Calculated properties

crystal  space group  functional  result
NaLa2AgTe4  P2/m, No. 10  HSE06  density 5.768 g/cm³; mean distance to the nearest neighbour 3.193 Å; lattice constant a 7.679 Å; lattice constant b 4.612 Å; lattice constant c 7.990 Å; β of the conventional cell 110.8 °
Mg3SeS2  Cmcm  r²SCAN  density 3.207 g/cm³; mean distance to the nearest neighbour 2.608 Å; lattice constant a 11.15 Å; lattice constant b 6.432 Å; lattice constant c 6.237 Å; mean distance from Se to its 6 nearest neighbours 2.698 Å
InBNP  Pmc21, No. 26  r²SCAN  density 5.130 g/cm³; mean distance to the nearest neighbour 1.847 Å; lattice constant a 3.399 Å; lattice constant b 6.228 Å; lattice constant c 5.217 Å; mean distance from the In site to its 2 nearest neighbours 2.209 Å
Te4As3PI4  P3m1, No. 156  r2SCAN+D3(BJ)  density 5.614 g/cm³; mean distance to the nearest neighbour 2.803 Å; lattice constant a 8.034 Å; lattice constant c 6.740 Å; mean distance from As to its 6 nearest neighbours 2.912 Å; mean distance from P to its 6 nearest neighbours 2.872 Å
Ti3AlC2N2  P3m1  PBEsol  density 4.149 g/cm³; mean distance to the nearest neighbour 2.018 Å; lattice constant a 3.494 Å; lattice constant c 8.425 Å; mean distance from the Ti site to its 4 nearest neighbours 2.041 Å
RhZn2Al6  P-62m  r²SCAN  density 4.796 g/cm³; mean distance to the nearest neighbour 2.581 Å; lattice constant a 7.122 Å; lattice constant c 3.118 Å; mean distance from the Rh site to its 9 nearest neighbours 2.577 Å
PdAuNi2Sn8  I4/mmm  r²SCAN  density 8.623 g/cm³; mean distance to the nearest neighbour 2.746 Å; lattice constant a 6.362 Å; lattice constant c 13.04 Å; mean distance from Pd to its 8 nearest neighbours 2.803 Å; mean distance from Au to its 8 nearest neighbours 2.852 Å
Hf2NbZn  P4/mmm  r²SCAN  density 11.29 g/cm³; mean distance to the nearest neighbour 2.907 Å; lattice constant a 3.395 Å; lattice constant c 6.576 Å; mean distance from the Zn site to its 14 nearest neighbours 3.099 Å